DFT results

## rutile GeO2 (space group P42/mnm), Zn on Ge's site, charge +1, spin 3/2, about C2h symmetry, nucleus: Zn with 6 O at 1.95 to 2.06 Å, part of the defect, 2.06 Å from the atom with the most spin
DD-PBE0 on HSE06 geometries results
eQV_zz/h (⁶⁷Zn): -19.7 MHz
Voronoi atomic spin population ρ: 0.169 electrons

## rutile tin(IV) oxide (space group P4_2/mnm, tetragonal), Ga(Sn)-Zn(Sn) pair, charge -2, spin 1/2, about Cs symmetry, nucleus: Zn with 6 O at 2.04 to 2.29 Å, part of the defect, 2.29 Å from the atom with the most spin
PBEsol on HSE06 geometries results
eQV_zz/h (⁶⁷Zn): 8.32 MHz
Voronoi atomic spin population ρ: -0.003 electrons